First-principles data

Q: What does r²SCAN give for TaW2 (Fd-3m)?
A: The density of states within about 0.4 eV of the Fermi energy is 0.818 states/eV per atom.